## SrNiH6 [No. 166]
r2SCAN results
mean atomic volume: 9.4 A^3/atom

## Sc2Hf5ZrN8 [No. 139]
N12 results
mean atomic volume: 11.2 A^3/atom

## SrNi5P2 [No. 71]
r2SCAN results
mean atomic volume: 13.6 A^3/atom

## Ir8Co [I4/mmm]
r2SCAN results
mean atomic volume: 13.8 A^3/atom

## IrNi5PtAg [No. 24]
PET-OMat-S (machine-learned potential) results
mean atomic volume: 12.8 A^3/atom

## CaIrZn2 [Cmcm]
HSE06 results
mean atomic volume: 19.7 A^3/atom

## YScCu2O4 [No. 164]
MACE-MPA-0+D3(BJ) (machine-learned potential) results
mean atomic volume: 14.1 A^3/atom

## CaSb [No. 194]
HSEsol+SOC results
mean atomic volume: 31.6 A^3/atom

## TiCuGeSi [No. 129]
PBEsol results
mean atomic volume: 13.9 A^3/atom

## Ge2Sb4STe7 [Pm]
rVV10 results
mean atomic volume: 31.7 A^3/atom

## FeAsSb [No. 10]
PET-OMat-S (machine-learned potential) results
mean atomic volume: 17.9 A^3/atom

## ZnAlGaSe4 [No. 74]
LDA results
mean atomic volume: 20.7 A^3/atom